According to G0W0 with spin-orbit coupling, YSb7(PO4)8 (Cm) has a calculated band gap of 6.2 eV.